{"compound": "2H-WSe2", "system": "cadmium-for-tungsten substitution (CdW)", "method": "r²SCAN+rVV10", "Bader charge of the Cd atom (defect charge +1) [e]": 0.76, "Bader charge of the Cd atom (defect charge 0) [e]": 0.77, "Bader charge of the Cd atom (defect charge -1) [e]": 0.79}